Calculated properties

Calculations on MnP-type nickel monosilicide(0 0 1) surface (8.4 Å film) with WC (remark: doubtful: it includes the strain energy of another functional's geometry) yield a surface energy of 2.23 J/m².